Calculations on Li2Rh3PdBi3 (P63/mcm) with r²SCAN+rVV10 yield a theoretical density of 11.13 g/cc, a formation energy ΔEcp relative to the most competing phases of 65 meV per atom, a cohesive energy of 3.91 eV/atom and a DOS at EF of 0.24 per eV per atom. With PBE, we obtain for CaRhAlSi2 (P4/nmm) a theoretical density of 4.19 g/cc, a formation energy ΔEcp relative to the most competing phases of 36 meV per atom, a cohesive energy of 4.66 eV/atom and a DOS at EF of 0.41 per eV per atom. Calculations on LaBe2Al (Cmmm) with r²SCAN yield a theoretical density of 3.71 g/cc, a formation energy ΔEcp relative to the most competing phases of 406 meV per atom, a cohesive energy of 3.67 eV/atom and a DOS at EF of 0.40 per eV per atom. With r²SCAN, we obtain for AlSi7O5N7 (P1) a theoretical density of 2.78 g/cc, a formation energy ΔEcp relative to the most competing phases of 49 meV per atom and a cohesive energy of 6.17 eV/atom. Calculations on Sc3Ru3SiAs2 (P-62m) with r²SCAN yield a theoretical density of 7.18 g/cc, a formation energy ΔEcp relative to the most competing phases of -98 meV per atom, a cohesive energy of 5.74 eV/atom and a DOS at EF of 0.26 per eV per atom. Calculations on Li4NH (lithium nitride hydride) (R-3m) with r²SCAN yield a theoretical density of 1.13 g/cc. With r²SCAN+rVV10, we obtain for elpasolite cesium sodium indium chloride a theoretical density of 3.57 g/cc, a formation energy ΔEcp relative to the most competing phases of -21 meV per atom and a cohesive energy of 3.37 eV/atom. Calculations on LiOs2Be7Si2 (P3m1) with r²SCAN yield a theoretical density of 7.22 g/cc, a formation energy ΔEcp relative to the most competing phases of 50 meV per atom, a cohesive energy of 4.78 eV/atom and a DOS at EF of 0.21 per eV per atom.